DFT results

r²SCAN gives Tc2SrO8 (space group R-3, rhombohedral) a first moment of the normalized strontium partial phonon density of states of 120 cm^-1, a first moment of the normalized technetium partial phonon density of states of 295 cm^-1 and a first moment of the normalized oxygen partial phonon density of states of 435 cm^-1. r²SCAN gives CaSr2O3 (space group P-3m1, trigonal) a static εr of 16.4. r²SCAN gives Cu2PO4F (space group C2/c, monoclinic) a root-mean-square displacement of copper atoms along a at 298 K of 0.080 Å, a root-mean-square displacement of copper atoms along b at 298 K of 0.109 Å, a root-mean-square displacement of copper along the c axis at 298 K of 0.084 Å, a root-mean-square displacement of phosphorus atoms along a at 298 K of 0.065 Å, a root-mean-square displacement of phosphorus atoms along b at 298 K of 0.063 Å and a root-mean-square displacement of phosphorus along the c axis at 298 K of 0.065 Å. r²SCAN + SOC gives Al2CS (space group P-4m2, tetragonal) (remark: The undoped crystal's own electrons and holes change the coefficient by 10 μV/K or more up to 10¹⁸ per cm³ at 900 K, and the second set's often at heavier doping and lower temperature too. Those values hang on the gap, and on giving electrons and holes the same relaxation time. r2SCAN usually makes a gap too narrow. HSE06 gives these bands a gap of 1.18 eV) an intrinsic electrical conductivity in the a direction divided by the relaxation time at 600 K of 0.0014 ×10¹⁸ per Ω m s, an intrinsic electrical conductivity in the a direction divided by the relaxation time at 900 K of 0.045 ×10¹⁸ per Ω m s, an intrinsic electrical conductivity in the c direction divided by the relaxation time at 600 K of 0.0016 ×10¹⁸ per Ω m s and an intrinsic electrical conductivity in the c direction divided by the relaxation time at 900 K of 0.046 ×10¹⁸ per Ω m s. r²SCAN gives Cd2K2O3 (space group P21/c, monoclinic) a distance between the nearest cadmium and oxygen atoms of 2.15 Å and a distance between the nearest potassium and oxygen atoms of 2.68 Å. r²SCAN+rVV10 gives beta-SeO2 (space group Pmc21, orthorhombic) a compliance coefficient S11 (0 K) of 7.19 1/TPa, a compliance coefficient S22 (0 K) of 28.6 1/TPa, a compliance coefficient S33 (0 K) of 49.7 1/TPa, a compliance coefficient S12 (0 K) of -1.49 1/TPa, a compliance coefficient S13 (0 K) of -0.72 1/TPa and a compliance coefficient S23 (0 K) of -20.3 1/TPa. r²SCAN and HSE06 predicts that Cu3Cs4F10 (space group C2, monoclinic) has a centre of the most intense infrared absorption band of 460 cm^-1, an IR intensity of the most intense mode of 577 km/mol, a total infrared intensity of 2777 km/mol and a highest polar longitudinal optical phonon frequency of 519 cm^-1. r²SCAN predicts that ZrHfO4 (space group P21, monoclinic) has a piezoelectric stress coefficient e33 maximized over crystal orientation of 1.44 C/m², an effective d33 along the optimum direction of 3.1 pC/N, a highest shear-mode piezoelectric charge coefficient of 7.5 pC/N, an unsigned hydrostatic piezo coefficient dh of 7.7 pC/N, a maximum longitudinal g coefficient of 15.4 mV m/N and a largest electromechanical coupling k_t² of 2.8 %. r²SCAN gives ZnNdSbO (space group P4/nmm, tetragonal) (at 600 kelvin) a 50% quantile of the κL-weighted phonon frequency distribution of 53 cm^-1 and a 90% quantile of the κL-weighted phonon frequency distribution of 363 cm^-1. r²SCAN + SOC predicts that holes in Bi2Ba4O (space group I4mm, tetragonal) (remark: The undoped crystal's own electrons and holes change the coefficient by 10 μV/K or more up to 10¹⁸ per cm³ at 600 K and up to 10¹⁹ at 900 K, and the second set's often at heavier doping and lower temperature too. Those values hang on the gap, and on giving electrons and holes the same relaxation time. r2SCAN usually makes a gap too narrow. HSE06 gives these bands a gap of 0.49 eV) has a Seebeck coefficient at room temperature and a carrier concentration of 1e+18 cm⁻³ of 326 uV/K, a Seebeck coefficient at room temperature and a carrier concentration of 1e+19 cm⁻³ of 152 uV/K and a Seebeck coefficient at room temperature and a carrier concentration of 1e+20 cm⁻³ of 41 uV/K. HSE06 + SOC gives GaInS2 (space group I4/mcm, tetragonal) a relaxation-time-normalized electrical conductivity of the undoped crystal at room temperature of 1.4 ×10¹⁸ per Ω m s, a relaxation-time-normalized electrical conductivity of the undoped crystal at 600 K of 4.1 ×10¹⁸ per Ω m s and a relaxation-time-normalized electrical conductivity of the undoped crystal at 900 K of 7.8 ×10¹⁸ per Ω m s. r²SCAN + SOC gives holes in Hg3SeS2 (space group Cmc21, orthorhombic) (remark: The undoped crystal's own electrons and holes change the coefficient by 10 μV/K or more up to 10¹⁹ per cm³ at 300 K, up to 10²⁰ at 600 K and up to 10²⁰ at 900 K, and the second set's often at heavier doping and lower temperature too. Those values, of which some even have their sign reversed, hang on the gap, and on giving electrons and holes the same relaxation time. r2SCAN can close a real gap. HSE06 gives these bands a gap of 0.23 eV) a Seebeck coefficient at room temperature and a carrier concentration of 1e+18 cm⁻³ of -50 uV/K, a Seebeck coefficient at room temperature and a carrier concentration of 1e+19 cm⁻³ of 70 uV/K, a Seebeck coefficient at room temperature and a carrier concentration of 1e+20 cm⁻³ of 154 uV/K and a Seebeck coefficient at room temperature and a carrier concentration of 1e+21 cm⁻³ of 52 uV/K. r²SCAN gives Mg3Nb2O8 (space group C2/m) (at 600 K) a phonon thermal conductivity of 5.3 W m-1 K-1, an isotopically pure lattice thermal conductivity of 5.3 W m-1 K-1, a lattice thermal conductivity at a grain size of 100 nm of 4.1 W m-1 K-1, a lattice contribution to the thermal diffusivity of 1.6 mm²/s, an isochoric heat capacity Cv of 3.21 MJ/(m³ K) and a heat-capacity-weighted mean anharmonic linewidth relative to frequency (%) of 3.6. r²SCAN predicts that Nb10Si6C (space group P-31m) has a dω_max/dP of 3.5 cm-1/GPa, a Grueneisen coefficient of the highest-lying vibrational mode of 1.29, a smallest Gruneisen parameter of phonon modes at 50 cm-1 and above of 0.8 and a B0 of 211 GPa. HSE06 + SOC predicts that CdAg2GeTe2Se2 (space group C2, monoclinic) has a ratio of electrical conductivity to relaxation time along the highest-conductivity axis at 600 K without doping of 0.0047 ×10¹⁸ per Ω m s, a ratio of electrical conductivity to relaxation time along the highest-conductivity axis at 900 K without doping of 0.077 ×10¹⁸ per Ω m s, an intrinsic conductivity per relaxation time σ/τ at 600 K along the second most conductive axis of 0.0046 ×10¹⁸ per Ω m s, an intrinsic conductivity per relaxation time σ/τ at 900 K along the second most conductive axis of 0.075 ×10¹⁸ per Ω m s, a σ/τ (no doping, third principal direction, T = 600 K) of 0.0041 ×10¹⁸ per Ω m s and a σ/τ (no doping, third principal direction, T = 900 K) of 0.071 ×10¹⁸ per Ω m s. r²SCAN predicts that beta-NbON has a root-mean-square displacement of Nb along one axis at 0 K of 0.030 Å, a root-mean-square displacement of O along one axis at 0 K of 0.053 Å and a root-mean-square displacement of N along one axis at 0 K of 0.049 Å. r²SCAN gives ZnCdSeS (space group P3m1, trigonal) an ion-clamped dielectric constant of 5.87, an ε_ionic of 3.31, a refr. index of 2.42, a refractive index anisotropy (Δn) of 0.027, a below-bandgap Fresnel reflectance of 0.173 and a clamped-ion polarisability of 14.2 Å³ per formula unit. r²SCAN+rVV10 gives Cu2Rb3Cl7 (space group Ccce, orthorhombic) a root-mean-square displacement of chlorine atoms along a at 298 K of 0.150 Å, a root-mean-square displacement of chlorine atoms along b at 298 K of 0.139 Å and a root-mean-square displacement of chlorine along the c axis at 298 K of 0.150 Å. r²SCAN+U and HSE06 gives jarosite (KFe3S2O14H6) a highest polar longitudinal optical phonon frequency of 3614 cm^-1. r²SCAN predicts that Ti8C5 (space group R-3m, rhombohedral) (at 600 kelvin) has a 50% quantile of the κL-weighted phonon frequency distribution of 134 cm^-1 and a 90% quantile of the κL-weighted phonon frequency distribution of 211 cm^-1. r²SCAN predicts that La2Si2O7 (space group P1, triclinic) (remark: signs depend on the cell's orientation) has a Pockels tensor component r11 (electronic part) of 0.18 pm/V, a Pockels tensor component r21 (electronic part) of -0.23 pm/V, a Pockels tensor component r22 (electronic part) of -0.26 pm/V, a Pockels tensor component r33 (electronic part) of 0.12 pm/V, a Pockels tensor component r51 (electronic part) of -0.15 pm/V and a Pockels tensor component r62 (electronic part) of -0.23 pm/V. r²SCAN predicts that SrSiB2O6 (space group R-3, rhombohedral) (at 600 kelvin) has a frequency below which phonons contribute 50% of κL in 100 nm grains of 146 cm^-1 and a frequency below which phonons contribute 90% of κL in 100 nm grains of 524 cm^-1. r²SCAN predicts that LiRuSn4 (space group I4/mcm) has a root-mean-square Fermi velocity of 0.55 ×10⁶ m/s, an Allen–Dynes logarithmically averaged phonon energy of 14 meV, a ħω̄_2 of 16 meV, a λ⟨ω²⟩ of 120 meV², a phonon energy at which the cumulative electron-phonon coupling λ(ω) reaches half its total of 13 meV and a maximum phonon energy of 46 meV. r²SCAN gives GaDy3O6 (space group Cmc21, orthorhombic) a root-mean-square displacement of oxygen atoms along a at 298 K of 0.078 Å, a root-mean-square displacement of oxygen atoms along b at 298 K of 0.075 Å and a root-mean-square displacement of oxygen along the c axis at 298 K of 0.073 Å.